Within PET-MAD-S 1.6 (machine-learned potential), SnAl$_2$ (P-3m1) (on the lattice of GaAl2) is found to have a lowest zone-center optical phonon frequency (negative if imaginary) of 104.8 cm^-1.